First-principles data

V3Mo2Au (P4/mmm) by r2SCAN meta-GGA => elastic constant C11 351 GPa, elastic constant C12 129 GPa, elastic constant C13 131 GPa, elastic constant C33 293 GPa, elastic constant C44 68.7 GPa, elastic constant C66 78.2 GPa
YMg2Au (Cmcm) by r2SCAN meta-GGA => free-carrier plasma energy without interband screening 4.11 eV, lowest bare plasma energy over all polarisations 3.64 eV, lowest-energy plasmon 11.22 eV, negative of the ratio of the real to the imaginary part of the permittivity at 633 nm 0.65, solar absorptance at zero transmittance 33 %, luminous transmittance of a 10 nm thick film 26 %
Br2ClI2Nb (P-1) by r2SCAN+rVV10 => magnitude of the Cl quadrupole coupling constant 13.4 MHz, highest Cl NQR frequency 6.68 MHz
CsZnCmS3 (Cmcm) by r2SCAN+rVV10 shifted to the HSE06 gap => refractive index n along [100] at λ = 589 nm 2.34, refractive index along the b axis at 589 nm 2.20, index of refraction along c at a wavelength of 589 nm 2.35
NiCu3 (Fm-3m) by r2SCAN meta-GGA => 3d-projected electron count per Ni site in the occupied bands 9.0, normalized first moment of the occupied Ni 3d projected density of states about E_F -1.43 eV, 3d-projected electron count per Cu site in the occupied bands 9.8, normalized first moment of the occupied Cu 3d projected density of states about E_F -2.97 eV
C15H9BrCl2O (P-1) by r2SCAN+rVV10 => incompressibility 14 GPa
Ti5Nb2Mo4 (P-1) by r2SCAN meta-GGA => lightness (L*) 81, colour parameter a* 0.00, b* 4, C* (CIELAB color) 4
Mn3NiZr2 (R-3m) by r2SCAN meta-GGA => magnetic moment 1.2 μB per atom